Simulation summary

Q: What does DFT (LDA) give for the (11-20) surface of V4C2PS (P-6m2) (4.6 Å film)?
A: The WF is 4.8 eV.

Q: What does vdW-DF-cx give for a (110)-oriented TiVC surface (I41md) (4.3 Å film)?
A: The WF is 3.8 eV.

Q: What does TM give for a 2D sheet of WMo2ReSe8 (Pm) (1 layer)?
A: The WF is 3.8 eV.

Task: estimate the BLYP result for a 2D sheet of ReOF2.
Answer: WF 6.9 eV

Q: What does DFT-PBEsol give for a (100)-oriented YPdAuAg surface (I-4m2) (8.3 Å film)?
A: The WF is 3.9 eV.

Q: What does optPBE-vdW give for a (001)-oriented Zr4TaN4 surface (I4/m) (6.9 Å film)?
A: The WF is 3.3 eV.

Q: What does HISS give for a (10-10)-oriented Ta2Mn3Si surface (P63/mmc) (12.5 Å film) (remark: doubtful)?
A: The WF is 4.5 eV.

Task: estimate the HSE12 result for a (10-10)-oriented MnCu4In surface (P63mc) (12.7 Å film).
Answer: WF 4.4 eV